First-principles data

BaIn2Ge2 (P-3m1)
functional: r²SCAN
partial DOS of Ba 5d states at EF per eV and Ba atom: 0.027
partial DOS of In 5s states at EF per eV and In atom: 0.016
partial DOS of In 5p states at EF per eV and In atom: 0.024
partial DOS of Ge 4s states at EF per eV and Ge atom: 0.006
partial DOS of Ge 4p states at EF per eV and Ge atom: 0.12

NiSn(PO4)2 (P2_1/m)
functional: HSE06
calculated energy gap: 4.57 eV

Ca2Pt2Bi3 (C2/m)
functional: r²SCAN+rVV10
cell volume per atom: 25.3 Å3/atom

Nb3MoIr4 (Pmmm), 193Ir Mössbauer spectrum
functional: r²SCAN
site-averaged isomer shift δIS (rel. to Ir metal): 1.07 mm/s

Ta4NbMo3 (Pmmm)
functional: r²SCAN
intraband plasma frequency: 6.73 eV
Fermi velocity vF (rms): 5.61 ×10⁵ m/s
figure of merit ρ0λ: 6.85 ×10⁻¹⁶ Ω m²
minimum plasma frequency: 5.88 eV
maximum Drude plasma frequency: 7.75 eV
ρλ along the most favorable axis: 5.21 ×10⁻¹⁶ Ω m²

TiVN (P2_1/c)
functional: r²SCAN
partial DOS of Ti 3d states at EF per eV and Ti atom: 0.59
partial DOS of V 3d states at EF per eV and V atom: 0.65
partial DOS of N 2p states at EF per eV and N atom: 0.048

SmAgAs2 (P4/nmm)
functional: r²SCAN
interband imaginary permittivity ε″ at 0.5 eV: 24
interband imaginary permittivity ε″ at 0.75 eV: 13
interband imaginary permittivity ε″ at 1 eV: 12
interband imaginary permittivity ε″ at 1.25 eV: 11
interband imaginary permittivity ε″ at 1.5 eV: 9.6
interband imaginary permittivity ε″ at 2 eV: 12

SrEuAuSb (F-43m), 121Sb Mössbauer spectrum
functional: r²SCAN+rVV10
Sb isomer shift relative to InSb: 0.87 mm/s
Sb quadrupole coupling constant: 0.00 mm/s